Relaxed structures from a DFT study of an adlayer of Al(CH3) on Ir(100)

They can include metastable forms and reference structures, such as a clean host or a free molecule. Learned potentials proposed many of the starting structures, and made any amorphous part.

A slab (AlCH3Ir80), relaxed in rev-vdW-DF2 with the first 48 atoms held:
85
Lattice="10.9144 0 0 0 10.9144 0 0 0 25" pbc="T T F"
Ir 0 0 6
Ir 2.729 0 6
Ir 5.457 0 6
Ir 8.186 0 6
Ir 0 2.729 6
Ir 2.729 2.729 6
Ir 5.457 2.729 6
Ir 8.186 2.729 6
Ir 0 5.457 6
Ir 2.729 5.457 6
Ir 5.457 5.457 6
Ir 8.186 5.457 6
Ir 0 8.186 6
Ir 2.729 8.186 6
Ir 5.457 8.186 6
Ir 8.186 8.186 6
Ir 1.364 1.364 7.929
Ir 4.093 1.364 7.929
Ir 6.822 1.364 7.929
Ir 9.55 1.364 7.929
Ir 1.364 4.093 7.929
Ir 4.093 4.093 7.929
Ir 6.822 4.093 7.929
Ir 9.55 4.093 7.929
Ir 1.364 6.822 7.929
Ir 4.093 6.822 7.929
Ir 6.822 6.822 7.929
Ir 9.55 6.822 7.929
Ir 1.364 9.55 7.929
Ir 4.093 9.55 7.929
Ir 6.822 9.55 7.929
Ir 9.55 9.55 7.929
Ir 0 0 9.859
Ir 2.729 0 9.859
Ir 5.457 0 9.859
Ir 8.186 0 9.859
Ir 0 2.729 9.859
Ir 2.729 2.729 9.859
Ir 5.457 2.729 9.859
Ir 8.186 2.729 9.859
Ir 0 5.457 9.859
Ir 2.729 5.457 9.859
Ir 5.457 5.457 9.859
Ir 8.186 5.457 9.859
Ir 0 8.186 9.859
Ir 2.729 8.186 9.859
Ir 5.457 8.186 9.859
Ir 8.186 8.186 9.859
Ir 1.356 1.372 11.813
Ir 4.093 1.363 11.828
Ir 6.829 1.372 11.813
Ir 9.55 1.362 11.823
Ir 1.366 4.093 11.823
Ir 4.093 4.093 11.824
Ir 6.819 4.093 11.823
Ir 9.55 4.093 11.817
Ir 1.356 6.814 11.813
Ir 4.093 6.823 11.828
Ir 6.829 6.814 11.814
Ir 9.55 6.824 11.823
Ir 1.365 9.55 11.828
Ir 4.093 9.55 11.814
Ir 6.82 9.55 11.828
Ir 9.55 9.55 11.824
Ir 8.188 0.003 13.643
Ir 10.912 0.003 13.643
Ir 0 2.729 13.641
Ir 2.726 2.731 13.643
Ir 5.46 2.731 13.643
Ir 8.186 2.729 13.641
Ir 0 5.457 13.641
Ir 2.726 5.455 13.643
Ir 5.46 5.455 13.643
Ir 8.186 5.457 13.641
Ir 8.188 8.183 13.643
Ir 10.912 8.183 13.643
Ir 2.728 0.001 13.659
Ir 5.458 0.001 13.659
Ir 2.728 8.185 13.659
Ir 5.458 8.185 13.659
Al 4.094 9.55 15.414
C 4.087 9.553 17.369
H 3.497 10.401 17.747
H 3.646 8.62 17.75
H 5.114 9.64 17.755

A slab (Al4C4H12Ir80), relaxed in rev-vdW-DF2 with the first 48 atoms held:
100
Lattice="10.9144 0 0 0 10.9144 0 0 0 25" pbc="T T F"
Ir 0 0 6
Ir 2.729 0 6
Ir 5.457 0 6
Ir 8.186 0 6
Ir 0 2.729 6
Ir 2.729 2.729 6
Ir 5.457 2.729 6
Ir 8.186 2.729 6
Ir 0 5.457 6
Ir 2.729 5.457 6
Ir 5.457 5.457 6
Ir 8.186 5.457 6
Ir 0 8.186 6
Ir 2.729 8.186 6
Ir 5.457 8.186 6
Ir 8.186 8.186 6
Ir 1.364 1.364 7.929
Ir 4.093 1.364 7.929
Ir 6.822 1.364 7.929
Ir 9.55 1.364 7.929
Ir 1.364 4.093 7.929
Ir 4.093 4.093 7.929
Ir 6.822 4.093 7.929
Ir 9.55 4.093 7.929
Ir 1.364 6.822 7.929
Ir 4.093 6.822 7.929
Ir 6.822 6.822 7.929
Ir 9.55 6.822 7.929
Ir 1.364 9.55 7.929
Ir 4.093 9.55 7.929
Ir 6.822 9.55 7.929
Ir 9.55 9.55 7.929
Ir 0 0 9.859
Ir 2.729 0 9.859
Ir 5.457 0 9.859
Ir 8.186 0 9.859
Ir 0 2.729 9.859
Ir 2.729 2.729 9.859
Ir 5.457 2.729 9.859
Ir 8.186 2.729 9.859
Ir 0 5.457 9.859
Ir 2.729 5.457 9.859
Ir 5.457 5.457 9.859
Ir 8.186 5.457 9.859
Ir 0 8.186 9.859
Ir 2.729 8.186 9.859
Ir 5.457 8.186 9.859
Ir 8.186 8.186 9.859
Ir 1.354 1.351 11.805
Ir 4.083 1.376 11.811
Ir 6.831 1.353 11.811
Ir 9.561 1.377 11.805
Ir 1.362 4.09 11.817
Ir 4.09 4.095 11.822
Ir 6.815 4.097 11.833
Ir 9.566 4.081 11.805
Ir 1.361 6.824 11.823
Ir 4.098 6.81 11.842
Ir 6.816 6.833 11.842
Ir 9.553 6.819 11.823
Ir 4.1 9.546 11.833
Ir 6.824 9.548 11.822
Ir 1.349 9.562 11.805
Ir 9.552 9.553 11.817
Ir 0.001 0.004 13.638
Ir 2.72 0.003 13.635
Ir 5.455 0.016 13.649
Ir 8.196 0.013 13.645
Ir 2.719 2.716 13.645
Ir 5.46 2.713 13.649
Ir 8.195 2.725 13.635
Ir 10.913 2.725 13.638
Ir 8.21 5.441 13.637
Ir 10.91 5.452 13.642
Ir 0.004 8.191 13.642
Ir 2.704 8.201 13.637
Ir 2.714 5.449 13.706
Ir 8.2 8.194 13.706
Ir 5.459 5.441 13.779
Ir 5.456 8.201 13.779
Al 4.077 3.92 15.434
Al 6.838 9.723 15.434
Al 7.004 6.67 15.455
Al 3.91 6.974 15.455
C 4.071 3.648 17.377
C 7.259 6.498 17.395
C 3.654 7.145 17.394
C 6.846 9.994 17.377
H 6.868 0.164 17.567
H 4.064 2.563 17.566
H 8.3 6.768 17.634
H 2.613 6.875 17.633
H 7.109 5.445 17.681
H 3.802 8.199 17.68
H 3.179 4.086 17.847
H 7.731 9.543 17.848
H 4.965 4.075 17.854
H 5.945 9.579 17.852
H 4.321 6.519 18
H 6.592 7.126 17.999

A slab (Al4C4H12Ir80), relaxed in rev-vdW-DF2 with the first 48 atoms held:
100
Lattice="10.9144 0 0 0 10.9144 0 0 0 25" pbc="T T F"
Ir 0 0 6
Ir 2.729 0 6
Ir 5.457 0 6
Ir 8.186 0 6
Ir 0 2.729 6
Ir 2.729 2.729 6
Ir 5.457 2.729 6
Ir 8.186 2.729 6
Ir 0 5.457 6
Ir 2.729 5.457 6
Ir 5.457 5.457 6
Ir 8.186 5.457 6
Ir 0 8.186 6
Ir 2.729 8.186 6
Ir 5.457 8.186 6
Ir 8.186 8.186 6
Ir 1.364 1.364 7.929
Ir 4.093 1.364 7.929
Ir 6.822 1.364 7.929
Ir 9.55 1.364 7.929
Ir 1.364 4.093 7.929
Ir 4.093 4.093 7.929
Ir 6.822 4.093 7.929
Ir 9.55 4.093 7.929
Ir 1.364 6.822 7.929
Ir 4.093 6.822 7.929
Ir 6.822 6.822 7.929
Ir 9.55 6.822 7.929
Ir 1.364 9.55 7.929
Ir 4.093 9.55 7.929
Ir 6.822 9.55 7.929
Ir 9.55 9.55 7.929
Ir 0 0 9.859
Ir 2.729 0 9.859
Ir 5.457 0 9.859
Ir 8.186 0 9.859
Ir 0 2.729 9.859
Ir 2.729 2.729 9.859
Ir 5.457 2.729 9.859
Ir 8.186 2.729 9.859
Ir 0 5.457 9.859
Ir 2.729 5.457 9.859
Ir 5.457 5.457 9.859
Ir 8.186 5.457 9.859
Ir 0 8.186 9.859
Ir 2.729 8.186 9.859
Ir 5.457 8.186 9.859
Ir 8.186 8.186 9.859
Ir 1.348 1.364 11.806
Ir 4.098 1.364 11.845
Ir 6.834 1.364 11.805
Ir 9.547 1.364 11.832
Ir 1.367 4.093 11.832
Ir 4.08 4.093 11.805
Ir 6.817 4.093 11.845
Ir 9.567 4.093 11.806
Ir 1.348 6.821 11.806
Ir 4.098 6.821 11.845
Ir 6.834 6.821 11.805
Ir 9.547 6.822 11.832
Ir 1.367 9.55 11.832
Ir 4.08 9.55 11.805
Ir 6.817 9.55 11.845
Ir 9.567 9.55 11.806
Ir 0 0 13.645
Ir 0 2.729 13.645
Ir 0 5.457 13.645
Ir 0 8.186 13.645
Ir 5.457 0 13.694
Ir 8.194 0.002 13.662
Ir 2.72 2.731 13.661
Ir 5.457 2.729 13.693
Ir 8.194 2.727 13.661
Ir 2.72 5.455 13.662
Ir 5.457 5.457 13.694
Ir 8.194 5.459 13.662
Ir 2.72 8.188 13.662
Ir 5.457 8.186 13.693
Ir 8.194 8.184 13.662
Ir 2.72 10.912 13.662
Al 6.819 1.365 15.419
Al 4.095 4.092 15.419
Al 6.819 6.822 15.419
Al 4.095 9.549 15.419
C 6.878 1.372 17.379
C 4.037 4.085 17.379
C 6.877 6.827 17.379
C 4.038 9.545 17.379
H 7.439 0.5 17.748
H 7.38 2.281 17.743
H 3.538 3.173 17.742
H 3.473 4.954 17.749
H 7.429 5.949 17.748
H 7.389 7.73 17.744
H 3.525 8.642 17.744
H 3.486 10.424 17.748
H 5.864 1.339 17.806
H 5.051 4.119 17.806
H 5.863 6.805 17.806
H 5.052 9.566 17.805

A slab (Al4C4H12Ir80), relaxed in rev-vdW-DF2 with the first 48 atoms held:
100
Lattice="10.9144 0 0 0 10.9144 0 0 0 25" pbc="T T F"
Ir 0 0 6
Ir 2.729 0 6
Ir 5.457 0 6
Ir 8.186 0 6
Ir 0 2.729 6
Ir 2.729 2.729 6
Ir 5.457 2.729 6
Ir 8.186 2.729 6
Ir 0 5.457 6
Ir 2.729 5.457 6
Ir 5.457 5.457 6
Ir 8.186 5.457 6
Ir 0 8.186 6
Ir 2.729 8.186 6
Ir 5.457 8.186 6
Ir 8.186 8.186 6
Ir 1.364 1.364 7.929
Ir 4.093 1.364 7.929
Ir 6.822 1.364 7.929
Ir 9.55 1.364 7.929
Ir 1.364 4.093 7.929
Ir 4.093 4.093 7.929
Ir 6.822 4.093 7.929
Ir 9.55 4.093 7.929
Ir 1.364 6.822 7.929
Ir 4.093 6.822 7.929
Ir 6.822 6.822 7.929
Ir 9.55 6.822 7.929
Ir 1.364 9.55 7.929
Ir 4.093 9.55 7.929
Ir 6.822 9.55 7.929
Ir 9.55 9.55 7.929
Ir 0 0 9.859
Ir 2.729 0 9.859
Ir 5.457 0 9.859
Ir 8.186 0 9.859
Ir 0 2.729 9.859
Ir 2.729 2.729 9.859
Ir 5.457 2.729 9.859
Ir 8.186 2.729 9.859
Ir 0 5.457 9.859
Ir 2.729 5.457 9.859
Ir 5.457 5.457 9.859
Ir 8.186 5.457 9.859
Ir 0 8.186 9.859
Ir 2.729 8.186 9.859
Ir 5.457 8.186 9.859
Ir 8.186 8.186 9.859
Ir 6.821 1.348 11.805
Ir 1.364 1.352 11.806
Ir 4.089 1.368 11.839
Ir 9.554 1.368 11.839
Ir 4.105 4.093 11.806
Ir 6.822 4.093 11.833
Ir 9.538 4.093 11.806
Ir 1.364 6.834 11.806
Ir 4.089 6.818 11.839
Ir 6.822 6.838 11.805
Ir 9.554 6.817 11.839
Ir 1.364 9.55 11.834
Ir 4.109 9.55 11.806
Ir 6.822 9.55 11.83
Ir 9.534 9.55 11.806
Ir 1.364 4.093 11.854
Ir 5.461 8.189 13.645
Ir 8.182 8.19 13.645
Ir 5.461 10.911 13.645
Ir 8.182 10.911 13.645
Ir 2.736 2.721 13.696
Ir 5.463 2.728 13.66
Ir 8.179 2.728 13.66
Ir 10.907 2.721 13.696
Ir 2.736 5.465 13.696
Ir 5.463 5.458 13.66
Ir 8.179 5.458 13.66
Ir 10.907 5.464 13.696
Ir -0.001 8.192 13.66
Ir 2.73 8.192 13.66
Ir -0.001 10.908 13.66
Ir 2.73 10.908 13.66
Al 1.366 1.361 15.419
Al 4.097 4.094 15.419
Al 9.546 4.092 15.419
Al 1.363 6.825 15.419
C 1.371 1.273 17.378
C 4.191 4.098 17.378
C 9.451 4.087 17.378
C 1.358 6.911 17.378
H 0.641 0.526 17.725
H 2.367 0.983 17.746
H 9.161 3.09 17.744
H 4.942 3.37 17.721
H 8.701 4.814 17.722
H 4.483 5.094 17.745
H 0.361 7.198 17.747
H 2.085 7.662 17.726
H 1.104 2.244 17.823
H 3.223 3.831 17.828
H 10.42 4.354 17.828
H 1.628 5.942 17.822

A slab (Al4C4H12Ir80), relaxed in rev-vdW-DF2 with the first 48 atoms held:
100
Lattice="10.9144 0 0 0 10.9144 0 0 0 25" pbc="T T F"
Ir 0 0 6
Ir 2.729 0 6
Ir 5.457 0 6
Ir 8.186 0 6
Ir 0 2.729 6
Ir 2.729 2.729 6
Ir 5.457 2.729 6
Ir 8.186 2.729 6
Ir 0 5.457 6
Ir 2.729 5.457 6
Ir 5.457 5.457 6
Ir 8.186 5.457 6
Ir 0 8.186 6
Ir 2.729 8.186 6
Ir 5.457 8.186 6
Ir 8.186 8.186 6
Ir 1.364 1.364 7.929
Ir 4.093 1.364 7.929
Ir 6.822 1.364 7.929
Ir 9.55 1.364 7.929
Ir 1.364 4.093 7.929
Ir 4.093 4.093 7.929
Ir 6.822 4.093 7.929
Ir 9.55 4.093 7.929
Ir 1.364 6.822 7.929
Ir 4.093 6.822 7.929
Ir 6.822 6.822 7.929
Ir 9.55 6.822 7.929
Ir 1.364 9.55 7.929
Ir 4.093 9.55 7.929
Ir 6.822 9.55 7.929
Ir 9.55 9.55 7.929
Ir 0 0 9.859
Ir 2.729 0 9.859
Ir 5.457 0 9.859
Ir 8.186 0 9.859
Ir 0 2.729 9.859
Ir 2.729 2.729 9.859
Ir 5.457 2.729 9.859
Ir 8.186 2.729 9.859
Ir 0 5.457 9.859
Ir 2.729 5.457 9.859
Ir 5.457 5.457 9.859
Ir 8.186 5.457 9.859
Ir 0 8.186 9.859
Ir 2.729 8.186 9.859
Ir 5.457 8.186 9.859
Ir 8.186 8.186 9.859
Ir 1.348 1.364 11.806
Ir 4.098 1.364 11.845
Ir 6.834 1.364 11.805
Ir 9.547 1.364 11.832
Ir 1.367 4.093 11.832
Ir 4.08 4.093 11.805
Ir 6.817 4.093 11.845
Ir 9.567 4.093 11.806
Ir 1.348 6.822 11.806
Ir 4.098 6.822 11.845
Ir 6.834 6.822 11.805
Ir 9.547 6.822 11.832
Ir 1.367 9.55 11.832
Ir 4.08 9.55 11.805
Ir 6.817 9.55 11.845
Ir 9.567 9.55 11.806
Ir 0 0 13.645
Ir 0 2.729 13.645
Ir 0 5.457 13.645
Ir 0 8.186 13.645
Ir 5.457 0 13.694
Ir 8.194 0.002 13.662
Ir 2.72 2.731 13.662
Ir 5.457 2.729 13.694
Ir 8.194 2.726 13.662
Ir 2.72 5.455 13.662
Ir 5.457 5.457 13.694
Ir 8.194 5.459 13.662
Ir 2.72 8.188 13.662
Ir 5.457 8.186 13.694
Ir 8.194 8.184 13.662
Ir 2.72 10.912 13.662
Al 6.819 1.365 15.419
Al 4.095 4.093 15.419
Al 6.819 6.822 15.419
Al 4.095 9.55 15.419
C 6.879 1.366 17.379
C 4.036 4.094 17.379
C 6.878 6.824 17.379
C 4.037 9.552 17.379
H 7.474 0.515 17.744
H 7.345 2.293 17.747
H 3.447 3.238 17.744
H 3.563 5.017 17.747
H 7.471 5.971 17.744
H 7.348 7.75 17.746
H 3.441 8.701 17.744
H 3.571 10.479 17.747
H 5.867 1.291 17.806
H 5.048 4.027 17.806
H 5.867 6.754 17.806
H 5.048 9.477 17.806

A slab (Al6C6H18Ir80), relaxed in rev-vdW-DF2 with the first 48 atoms held:
110
Lattice="10.9144 0 0 0 10.9144 0 0 0 25" pbc="T T F"
Ir 0 0 6
Ir 2.729 0 6
Ir 5.457 0 6
Ir 8.186 0 6
Ir 0 2.729 6
Ir 2.729 2.729 6
Ir 5.457 2.729 6
Ir 8.186 2.729 6
Ir 0 5.457 6
Ir 2.729 5.457 6
Ir 5.457 5.457 6
Ir 8.186 5.457 6
Ir 0 8.186 6
Ir 2.729 8.186 6
Ir 5.457 8.186 6
Ir 8.186 8.186 6
Ir 1.364 1.364 7.929
Ir 4.093 1.364 7.929
Ir 6.822 1.364 7.929
Ir 9.55 1.364 7.929
Ir 1.364 4.093 7.929
Ir 4.093 4.093 7.929
Ir 6.822 4.093 7.929
Ir 9.55 4.093 7.929
Ir 1.364 6.822 7.929
Ir 4.093 6.822 7.929
Ir 6.822 6.822 7.929
Ir 9.55 6.822 7.929
Ir 1.364 9.55 7.929
Ir 4.093 9.55 7.929
Ir 6.822 9.55 7.929
Ir 9.55 9.55 7.929
Ir 0 0 9.859
Ir 2.729 0 9.859
Ir 5.457 0 9.859
Ir 8.186 0 9.859
Ir 0 2.729 9.859
Ir 2.729 2.729 9.859
Ir 5.457 2.729 9.859
Ir 8.186 2.729 9.859
Ir 0 5.457 9.859
Ir 2.729 5.457 9.859
Ir 5.457 5.457 9.859
Ir 8.186 5.457 9.859
Ir 0 8.186 9.859
Ir 2.729 8.186 9.859
Ir 5.457 8.186 9.859
Ir 8.186 8.186 9.859
Ir 1.359 1.365 11.845
Ir 4.1 1.374 11.796
Ir 6.825 1.362 11.839
Ir 9.544 1.37 11.798
Ir 1.37 4.086 11.798
Ir 4.09 4.095 11.839
Ir 6.815 4.084 11.797
Ir 9.555 4.093 11.845
Ir 4.1 6.814 11.796
Ir 6.822 6.827 11.844
Ir 9.543 6.817 11.801
Ir 4.093 9.545 11.844
Ir 1.371 9.555 11.8
Ir 6.815 9.557 11.797
Ir 1.365 6.82 11.854
Ir 9.548 9.552 11.855
Ir 5.457 2.729 13.645
Ir 0.006 0.001 13.692
Ir 2.735 0.005 13.658
Ir 5.451 0.008 13.656
Ir 8.177 0.008 13.697
Ir 0 2.729 13.695
Ir 2.736 2.724 13.661
Ir 8.179 2.734 13.661
Ir 2.737 5.449 13.695
Ir 5.463 5.449 13.656
Ir 8.18 5.452 13.66
Ir 10.909 5.457 13.692
Ir 0.001 8.187 13.689
Ir 2.732 8.189 13.693
Ir 5.457 8.185 13.693
Ir 8.182 8.182 13.695
Al 9.553 1.36 15.422
Al 1.362 4.095 15.423
Al 4.102 6.811 15.423
Al 9.55 6.827 15.421
Al 1.371 9.549 15.421
Al 6.805 9.559 15.423
C 9.53 1.372 17.386
C 1.381 4.065 17.386
C 4.202 6.687 17.38
C 9.505 6.837 17.384
C 1.462 9.564 17.383
C 6.646 9.659 17.378
H 4.223 5.628 17.679
H 8.603 6.32 17.749
H 5.583 9.597 17.659
H 2.481 9.824 17.708
H 7.037 10.617 17.749
H 9.302 0.37 17.781
H 10.505 1.684 17.789
H 8.764 2.07 17.759
H 2.001 3.23 17.75
H 0.364 3.94 17.785
H 1.798 4.999 17.791
H 10.385 6.329 17.807
H 5.121 7.165 17.752
H 9.489 7.87 17.767
H 1.209 8.575 17.797
H 0.767 10.302 17.811
H 3.343 7.17 17.87
H 7.184 8.843 17.884

A slab (Al6C6H18Ir80), relaxed in rev-vdW-DF2 with the first 48 atoms held:
110
Lattice="10.9144 0 0 0 10.9144 0 0 0 25" pbc="T T F"
Ir 0 0 6
Ir 2.729 0 6
Ir 5.457 0 6
Ir 8.186 0 6
Ir 0 2.729 6
Ir 2.729 2.729 6
Ir 5.457 2.729 6
Ir 8.186 2.729 6
Ir 0 5.457 6
Ir 2.729 5.457 6
Ir 5.457 5.457 6
Ir 8.186 5.457 6
Ir 0 8.186 6
Ir 2.729 8.186 6
Ir 5.457 8.186 6
Ir 8.186 8.186 6
Ir 1.364 1.364 7.929
Ir 4.093 1.364 7.929
Ir 6.822 1.364 7.929
Ir 9.55 1.364 7.929
Ir 1.364 4.093 7.929
Ir 4.093 4.093 7.929
Ir 6.822 4.093 7.929
Ir 9.55 4.093 7.929
Ir 1.364 6.822 7.929
Ir 4.093 6.822 7.929
Ir 6.822 6.822 7.929
Ir 9.55 6.822 7.929
Ir 1.364 9.55 7.929
Ir 4.093 9.55 7.929
Ir 6.822 9.55 7.929
Ir 9.55 9.55 7.929
Ir 0 0 9.859
Ir 2.729 0 9.859
Ir 5.457 0 9.859
Ir 8.186 0 9.859
Ir 0 2.729 9.859
Ir 2.729 2.729 9.859
Ir 5.457 2.729 9.859
Ir 8.186 2.729 9.859
Ir 0 5.457 9.859
Ir 2.729 5.457 9.859
Ir 5.457 5.457 9.859
Ir 8.186 5.457 9.859
Ir 0 8.186 9.859
Ir 2.729 8.186 9.859
Ir 5.457 8.186 9.859
Ir 8.186 8.186 9.859
Ir 1.371 1.359 11.8
Ir 4.093 1.37 11.844
Ir 6.815 1.358 11.797
Ir 4.1 4.1 11.796
Ir 6.822 4.088 11.844
Ir 9.543 4.097 11.801
Ir 1.37 6.828 11.797
Ir 4.09 6.819 11.839
Ir 6.815 6.83 11.797
Ir 9.555 6.822 11.845
Ir 1.359 9.55 11.845
Ir 4.1 9.541 11.796
Ir 9.544 9.544 11.798
Ir 6.825 9.552 11.839
Ir 9.548 1.363 11.855
Ir 1.365 4.094 11.854
Ir 5.457 8.186 13.645
Ir 0.006 -0.001 13.692
Ir 0.001 2.728 13.689
Ir 2.732 2.725 13.693
Ir 5.457 2.729 13.693
Ir 8.183 2.732 13.695
Ir 2.737 5.465 13.695
Ir 5.463 5.465 13.657
Ir 8.18 5.462 13.66
Ir 10.909 5.458 13.692
Ir 0 8.186 13.695
Ir 2.736 8.191 13.66
Ir 8.179 8.181 13.661
Ir 2.735 10.909 13.658
Ir 5.451 10.906 13.656
Ir 8.177 10.907 13.697
Al 1.371 1.366 15.421
Al 6.806 1.356 15.422
Al 4.101 4.103 15.423
Al 9.551 4.088 15.421
Al 1.362 6.82 15.423
Al 9.553 9.554 15.422
C 6.65 1.261 17.378
C 1.458 1.352 17.383
C 9.51 4.084 17.384
C 4.193 4.223 17.38
C 1.383 6.855 17.386
C 9.531 9.54 17.386
H 2.481 1.109 17.711
H 5.585 1.277 17.658
H 4.253 5.281 17.68
H 1.981 7.707 17.746
H 7.082 0.324 17.758
H 0.776 0.601 17.809
H 1.187 2.335 17.797
H 9.458 3.054 17.77
H 5.087 3.709 17.761
H 8.629 4.634 17.751
H 10.409 4.561 17.803
H 1.824 5.934 17.794
H 0.363 6.957 17.786
H 8.752 8.855 17.758
H 10.5 9.209 17.788
H 9.321 10.545 17.782
H 7.15 2.103 17.878
H 3.31 3.776 17.862

A slab (Al6C6H18Ir80), relaxed in rev-vdW-DF2 with the first 48 atoms held:
110
Lattice="10.9144 0 0 0 10.9144 0 0 0 25" pbc="T T F"
Ir 0 0 6
Ir 2.729 0 6
Ir 5.457 0 6
Ir 8.186 0 6
Ir 0 2.729 6
Ir 2.729 2.729 6
Ir 5.457 2.729 6
Ir 8.186 2.729 6
Ir 0 5.457 6
Ir 2.729 5.457 6
Ir 5.457 5.457 6
Ir 8.186 5.457 6
Ir 0 8.186 6
Ir 2.729 8.186 6
Ir 5.457 8.186 6
Ir 8.186 8.186 6
Ir 1.364 1.364 7.929
Ir 4.093 1.364 7.929
Ir 6.822 1.364 7.929
Ir 9.55 1.364 7.929
Ir 1.364 4.093 7.929
Ir 4.093 4.093 7.929
Ir 6.822 4.093 7.929
Ir 9.55 4.093 7.929
Ir 1.364 6.822 7.929
Ir 4.093 6.822 7.929
Ir 6.822 6.822 7.929
Ir 9.55 6.822 7.929
Ir 1.364 9.55 7.929
Ir 4.093 9.55 7.929
Ir 6.822 9.55 7.929
Ir 9.55 9.55 7.929
Ir 0 0 9.859
Ir 2.729 0 9.859
Ir 5.457 0 9.859
Ir 8.186 0 9.859
Ir 0 2.729 9.859
Ir 2.729 2.729 9.859
Ir 5.457 2.729 9.859
Ir 8.186 2.729 9.859
Ir 0 5.457 9.859
Ir 2.729 5.457 9.859
Ir 5.457 5.457 9.859
Ir 8.186 5.457 9.859
Ir 0 8.186 9.859
Ir 2.729 8.186 9.859
Ir 5.457 8.186 9.859
Ir 8.186 8.186 9.859
Ir 1.371 1.36 11.801
Ir 4.092 1.37 11.845
Ir 6.815 1.357 11.796
Ir 4.1 4.099 11.797
Ir 6.822 4.087 11.843
Ir 9.543 4.098 11.799
Ir 1.371 6.827 11.798
Ir 4.09 6.819 11.839
Ir 6.814 6.831 11.796
Ir 9.555 6.822 11.844
Ir 4.1 9.542 11.798
Ir 9.544 9.543 11.797
Ir 1.359 9.55 11.845
Ir 6.824 9.552 11.839
Ir 9.549 1.363 11.854
Ir 1.366 4.094 11.855
Ir 5.457 8.186 13.645
Ir 0.006 -0.001 13.692
Ir 2.732 2.725 13.695
Ir 5.458 2.728 13.693
Ir 8.183 2.733 13.692
Ir 10.913 2.729 13.69
Ir 2.738 5.465 13.697
Ir 5.464 5.465 13.656
Ir 8.18 5.463 13.658
Ir 10.908 5.458 13.692
Ir 0 8.186 13.695
Ir 2.736 8.191 13.662
Ir 8.179 8.181 13.66
Ir 2.734 10.909 13.661
Ir 5.452 10.907 13.658
Ir 8.178 10.906 13.694
Al 1.363 1.369 15.42
Al 6.817 1.356 15.423
Al 4.108 4.099 15.422
Al 9.541 4.094 15.421
Al 1.361 6.817 15.422
Al 9.552 9.551 15.422
C 6.753 1.243 17.382
C 1.401 1.371 17.384
C 9.441 4.124 17.382
C 4.259 4.179 17.379
C 1.387 6.822 17.386
C 9.53 9.506 17.386
H 6.594 0.196 17.684
H 8.392 4.234 17.699
H 5.321 4.271 17.657
H 8.971 8.625 17.74
H 2.252 0.776 17.753
H 0.478 0.94 17.801
H 7.689 1.598 17.839
H 5.926 1.844 17.786
H 1.505 2.397 17.771
H 9.836 3.193 17.817
H 10.013 4.966 17.797
H 3.729 5.054 17.781
H 1.52 5.802 17.776
H 0.448 7.224 17.792
H 2.217 7.443 17.759
H 10.553 9.45 17.787
H 9.046 10.404 17.798
H 3.854 3.276 17.861

A slab (Al6C6H18Ir80), relaxed in rev-vdW-DF2 with the first 48 atoms held:
110
Lattice="10.9144 0 0 0 10.9144 0 0 0 25" pbc="T T F"
Ir 0 0 6
Ir 2.729 0 6
Ir 5.457 0 6
Ir 8.186 0 6
Ir 0 2.729 6
Ir 2.729 2.729 6
Ir 5.457 2.729 6
Ir 8.186 2.729 6
Ir 0 5.457 6
Ir 2.729 5.457 6
Ir 5.457 5.457 6
Ir 8.186 5.457 6
Ir 0 8.186 6
Ir 2.729 8.186 6
Ir 5.457 8.186 6
Ir 8.186 8.186 6
Ir 1.364 1.364 7.929
Ir 4.093 1.364 7.929
Ir 6.822 1.364 7.929
Ir 9.55 1.364 7.929
Ir 1.364 4.093 7.929
Ir 4.093 4.093 7.929
Ir 6.822 4.093 7.929
Ir 9.55 4.093 7.929
Ir 1.364 6.822 7.929
Ir 4.093 6.822 7.929
Ir 6.822 6.822 7.929
Ir 9.55 6.822 7.929
Ir 1.364 9.55 7.929
Ir 4.093 9.55 7.929
Ir 6.822 9.55 7.929
Ir 9.55 9.55 7.929
Ir 0 0 9.859
Ir 2.729 0 9.859
Ir 5.457 0 9.859
Ir 8.186 0 9.859
Ir 0 2.729 9.859
Ir 2.729 2.729 9.859
Ir 5.457 2.729 9.859
Ir 8.186 2.729 9.859
Ir 0 5.457 9.859
Ir 2.729 5.457 9.859
Ir 5.457 5.457 9.859
Ir 8.186 5.457 9.859
Ir 0 8.186 9.859
Ir 2.729 8.186 9.859
Ir 5.457 8.186 9.859
Ir 8.186 8.186 9.859
Ir 4.106 1.365 11.806
Ir 6.822 1.364 11.837
Ir 9.537 1.364 11.806
Ir 1.364 4.093 11.793
Ir 4.089 4.093 11.847
Ir 6.822 4.093 11.789
Ir 9.554 4.093 11.846
Ir 4.106 6.821 11.805
Ir 6.822 6.822 11.837
Ir 9.537 6.822 11.805
Ir 1.365 9.55 11.793
Ir 4.089 9.55 11.846
Ir 6.822 9.55 11.789
Ir 9.554 9.55 11.847
Ir 1.364 1.364 11.855
Ir 1.364 6.822 11.855
Ir 5.464 0 13.661
Ir 8.179 0 13.661
Ir 2.733 2.731 13.695
Ir 5.464 2.729 13.661
Ir 8.179 2.729 13.661
Ir 10.909 2.73 13.693
Ir 2.733 5.455 13.694
Ir 5.464 5.457 13.661
Ir 8.179 5.457 13.661
Ir 10.909 5.456 13.693
Ir 2.734 8.187 13.693
Ir 5.464 8.186 13.661
Ir 8.179 8.186 13.661
Ir 10.91 8.188 13.694
Ir 2.734 10.913 13.693
Ir 10.91 10.912 13.695
Al 4.098 1.365 15.415
Al 9.545 1.363 15.415
Al 1.359 4.093 15.43
Al 4.098 6.82 15.415
Al 9.545 6.823 15.415
Al 1.37 9.55 15.43
C 4.211 1.367 17.375
C 9.432 1.362 17.375
C 1.317 4.095 17.394
C 4.214 6.815 17.375
C 9.429 6.827 17.375
C 1.411 9.546 17.394
H 9.097 0.377 17.738
H 4.941 0.613 17.709
H 8.702 2.116 17.709
H 4.543 2.351 17.738
H 4.544 5.828 17.735
H 8.696 6.077 17.709
H 4.947 7.565 17.71
H 9.099 7.814 17.736
H 3.241 1.134 17.839
H 10.402 1.593 17.839
H 1.824 3.207 17.801
H 0.278 4.094 17.756
H 1.821 4.987 17.799
H 10.398 6.592 17.841
H 3.245 7.049 17.841
H 0.913 8.652 17.797
H 2.451 9.553 17.756
H 0.899 10.431 17.802
